According to r2SCAN meta-GGA, the (11-20) surface of IrCo7 (R-3m) (3.8 Å thick film) (remark: doubtful: the cell isn't fully relaxed) has a surface energy γ of 2.58 J/m^2.
At the r2SCAN meta-GGA level, Co3Ni2Ag3 (Cmmm) shows a net magnetization of 0.87 μ_B/atom.
According to r²SCAN+D4, a neutral As interstitial in GaAl3As4 (Cm) (32-atom cell, from the pure elements) has an E_f of 3.70 eV.
According to r2SCAN meta-GGA, the (11-20) surface of FeCo4Ni (P3m1) (4.9 Å thick film) has a max. atomic spin moment ms of 3.217 μ_B.
According to PET-OMAD-S (machine-learned potential), a Pb dopant on a Sn site (Pb_Sn) in Ti6PtSn2 (P-62m) (1 out of 6) has a substitution energy of 0.87 eV.
At the r2SCAN meta-GGA level, KTl (Cmce) shows a lattice parameter along the a axis of 15.59 Å, a length of lattice vector b of 15.29 Å and a c lattice constant of 8.039 Å.
At the HSE06 hybrid DFT level, the (0 1 0) surface of Ba2SrReO6 (C2/m) (11.9 Å thick film) (remark: doubtful: it includes the strain energy of another functional's geometry) shows a surface energy γ of 0.76 J/m^2.
According to DFT (PBEsol), the (11-20) surface of AuSb (R-3m) (8.2 Å film) has a vacuum work function of 4.56 eV.
According to AM05, a Pb dopant on a Ge site (Pb_Ge) in TaGe2 (P3_212) (1 out of 18) (remark: doubtful: it includes the strain energy of another functional's geometry) has a substitution energy of 2.07 eV.
According to r²SCAN+SOC, the neutral Se vacancy (V_Se) (site 3 of 3) in TiSnS2Se2 (Cm) (supercell of 36 atoms) has a D(E) averaged from about 0.4 eV below to about 0.4 eV above EF of 0.319 states/eV per atom.
According to HSEsol, the (1 0 0) surface of MgPb4Se5 (C2/m) (12.2 Å thick film) (remark: doubtful: it includes the strain energy of another functional's geometry) has a surface energy γ of 0.40 J/m^2.
At the B1WC level, the neutral S vacancy (V_S) in W3MoS2Te6 (Pmm2) (supercell of 24 atoms) (remark: doubtful) shows a calculated widest band gap in the vicinity of the Fermi level of 0.606 eV and a calculated gap between the highest occupied and lowest unoccupied levels of 0.606 eV.
According to HSE06 hybrid DFT, Ca2YZn3 (P4/mmm) has a D(E) averaged from about 0.2 eV below to about 0.2 eV above EF of 0.532 states/eV per atom.
According to r2SCAN meta-GGA, the (11-20) surface of TaWMo4Al2 (R-3m) (8.9 Å film) has a surface energy γ of 2.45 J/m^2.
According to DFT (PBEsol), Sn substituting for Ge in LaPd4Ge2 (P42/mnm) (1 in 8) has a D(E) averaged from about 0.4 eV below to about 0.4 eV above EF of 0.545 states/eV per atom.
According to r²SCAN+D3(BJ)-ATM, stannite-type Cu2CdSnTe4 has a calculated widest band gap in the vicinity of the Fermi level of 0.485 eV and a calculated gap between the highest occupied and lowest unoccupied levels of 0.168 eV.
According to HSE12, the (100) surface of BaZnO2 (Pna21) (12.6 Å film) has a calculated minimum direct band gap of 3.140 eV.
According to r2SCAN meta-GGA, the (10-10) surface of Sc6RhAs2 (P-62m) (12.7 Å thick film) has a vacuum work function of 2.95 eV.
At the r2SCAN meta-GGA level, a Hg dopant on an Ag site (Hg_Ag) (site 1 of 3) in CsAg3F6 (P1) (1 out of 9) (remark: doubtful) shows a net spin magnetic moment per cell of 1 μ_B and a max. atomic spin moment ms of 0.447 μ_B.
At the r2SCAN meta-GGA level, Cu substituting for Ga in MnGa4 (R-3m) (1 in 24) shows a D(E) averaged from about 0.4 eV below to about 0.4 eV above EF of 0.246 states/eV per atom, a net spin magnetic moment per cell of 0.000 μ_B and a max. atomic spin moment ms of 1.877 μ_B.
At the WC level, the (1 1 0) surface of LaYPt2 (Amm2) (10.2 Å thick film) shows a vacuum work function of 3.14 eV.
At the optPBE-vdW level, a Sn dopant on a Sb site (Sn_Sb) (site 2 of 2) in GeSbF5 (P1) (1 out of 4) shows a net spin magnetic moment per cell of 0.999 μ_B and a max. atomic spin moment ms of 0.445 μ_B.
At the r2SCAN meta-GGA level, In2Ga6AsPSb6 (Imm2) (remark: doubtful: the gap is so narrow that the bands may be inverted) shows a harmonic mean of the directional hole effective masses of 0.056 m_0.
At the rev-vdW-DF2 level, the (1 0 0) surface of SnSe3 (P2_1/m) (16.8 Å thick film) (remark: doubtful: it includes the strain energy of another functional's geometry) shows a surface energy γ of 0.30 J/m^2.